Computed values

Within rev-vdW-DF2//r2SCAN+rVV10, the etch step (*CH2)2(*O)SiF + HCl(g) → (*CH2)2SiClF + *OH (HCl breaking the Si-O back bond; CH2 in place of two of the site's O neighbours) on α-cristobalite SiO2(101) with 4.9 single silanols per nm² (1.63 nm² cell) (remark: r2SCAN+rVV10 missed its lab check on barriers; a higher saddle may lie on the way; the saddle covers only a later part of the step; the saddle covers only part of the step) is found to have a forward barrier from the adsorbed state of 1.99 eV, an E_TS (relative to separated reactants) of 1.50 eV and an energy barrier for the reverse reaction of 1.05 eV.